Simulation summary

amorphous InGaZnO4 (cooled at 270 K/ps), O atom (bonded to 1 In, 1 Ga and 1 Zn at 1.84 to 2.11 Å), defect-free, quenched sample 1 by LAK on r2SCAN geometries (remark: such values missed their lab check; a learned potential made the glass) → ¹⁷O quadrupole coupling constant (C_Q) -4.09 MHz